θ-TaN [P-6m2, No. 187], dilute Ba on the Ta site by r2SCAN meta-GGA => ΔH_sol at saturation 8.51 eV, solute-induced volume change 12.8 Å³ per solute atom
Sc6NbO12(14-50) slab [R-3, No. 148], O termination above Sc6NbO10 by r2SCAN meta-GGA => outward relaxation of surface O atoms relative to the slab center -0.17 angstrom